Calculations on interstitial H next to interstitial H in monoclinic HfO2 in P21/c (net spin 1 μB at charge -1 and 0 μB at charge -2, in a metastable form at charge -2) with DD-r²SCAN (remark: one charge is never the lowest (negative U); the pair isn't bound at some charges; one vibration describes it poorly; the host also self-traps holes; such values missed their lab check) yield an emission width at 0 K (hole capture at charge -2) of 0.48 eV.